Simulation summary

Calculations on monoclinic CeY<sub>2</sub>I<sub>6</sub> (C2/m, #12) with r²SCAN+rVV10 yield a Bader partial charge averaged over Ce sites of 1.19 e, a Bader partial charge averaged over Y sites of 1.64 e and a Bader partial charge averaged over I sites of -0.74 e. With r²SCAN+rVV10, we obtain for triclinic KIrHCl<sub>6</sub> (P1, #1) a DOS effective mass m<sub>d</sub>* of the conduction band of 3.4 mₑ, an effective density of states for electrons at room temperature of 1.6e+20 per cm³, an energy distance to the next-lowest conduction band with the same spin orientation of 2.04 eV, a hole effective mass of 3.7 mₑ, a m<sub>dh</sub>* of 6.0 mₑ and an effective density of states at the valence band edge at room temperature of 3.7e+20 per cm³.